Simulation summary

($\bar{1}$11)-oriented monoclinic HfO$_2$ after surface hydroxylation (2.3 × 10¹⁴ terminal and 2.3 × 10¹⁴ bridging OH groups/cm²), N atom (in C4H13N2OSn; bonded to 2 C and Sn) of the adsorbed product of the step O-Sn(NMe2)3* + H2O → O-Sn(NMe2)2(OH)* + HNMe2 (earlier: Sn(NMe2)4 binds at O-H and loses NMe2 as HNMe2), θ = 0.76 nm⁻² / r²SCAN on r²SCAN+rVV10 geometries (remark: the product may have lower forms) / Bader charge of N (ground state) -1.28 e / Bader charge of N (with the core hole, counting its charge) -1.19 e / adsorbate's gain of Bader electrons with the core hole (which overstates the charge transfer) 0.20
alpha-quartz silicon dioxide, C substituting for Si complexed with F at an interstitial site, total magnetic moment 1 μB for q = -2 and 0 μB for q = -3 / r²SCAN (remark: it has rearranged away from the named sites; the pair isn't bound at some charges; an unsure charge correction; one vibration describes it poorly; from an extrapolated curve; such values missed their lab check) / Huang Rhys factor (charge -3, from the geometry of charge -2) 75